When InGaSe2 in P3m1 is calculated with G₀W₀@r2SCAN, the bandgap calculated with G0W0 is 1.18 eV.
When NaLa(CO3)2 in Pmc21 is calculated with G₀W₀@r2SCAN, the bandgap calculated with G0W0 is 8.86 eV.
We ran G₀W₀@r2SCAN on In2Te2Se in Cc and found that its bandgap calculated with G0W0 is 1.91 eV.
When TlErTe2 in R-3m (atoms: as cut) is calculated with G₀W₀@r2SCAN (remark: 4f levels left out), the bandgap calculated with G0W0 is 1.45 eV.
Experimentally, NaBiO3 (R-3) has a band gap of 2.53 eV. When ilmenite-type NaBiO3 (against: water) is calculated with G₀W₀@r2SCAN, the bandgap calculated with G0W0 is 3.06 eV.
When SbBO3 in C2/c is calculated with G₀W₀@r2SCAN, the bandgap calculated with G0W0 is 5.75 eV.
We ran G₀W₀@r2SCAN on cadmium beryllium sulfide (Cd4BeS5) in I-4 and found that its bandgap calculated with G0W0 is 2.96 eV.
We ran G₀W₀@r2SCAN on pucherite (BiVO4) and found that its bandgap calculated with G0W0 is 3.94 eV.
We ran G₀W₀@r2SCAN on olivine-type Ca2GeO4 (atoms: as cut) and found that its bandgap calculated with G0W0 is 6.54 eV.
We ran G₀W₀@r2SCAN on lead titanium oxide (Pb3Ti2O7) in I4/mmm (against: Si) and found that its bandgap calculated with G0W0 is 2.83 eV.